At the isotropic Eliashberg theory in PBEsol level, trigonal HfNb6Mo5 in #156 shows a superconducting temperature by isotropic Eliashberg theory of 1.3 K. At the r²SCAN+rVV10 level, rhombohedral CsGeI3 in #160 shows a calculated band gap of 0.83 eV. Measurements on it find a band gap of 1.53 eV. According to r2SCAN meta-GGA, CaSc3O4 in R-3m has a density of 4.30 g/cm³, an energy above competing phases of 103 meV/atom, a cohesive energy of 6.32 eV/atom and a states at Fermi level of 0.35 per eV per atom. At the r2SCAN meta-GGA level, stannite Cu2CdSiTe4 (temperature: 300) shows a lattice thermal conductivity along c at 300 K by the Boltzmann equation in r2SCAN of 4.28 W/(m K). According to r2SCAN meta-GGA, orthorhombic VRuRh6Ir in #65 has a magnetic moment of 0.00 μB per atom. At the r2SCAN meta-GGA level, cubic Co3FeO4 in #221 shows a density of 6.48 g/cm³, an energy above competing phases of 163 meV/atom and a cohesive energy of 4.89 eV/atom. At the r2SCAN meta-GGA level, CrGe5Te6Se in R3m shows a density of 5.86 g/cm³, an energy above competing phases of 42 meV/atom, a cohesive energy of 3.15 eV/atom and a states at Fermi level of 0.19 per eV per atom. According to a fit to the RPA's screening (on r²SCAN's bands), Bi3As5O12 in P1 has an inverse range of the screening of 1.31 Å⁻¹.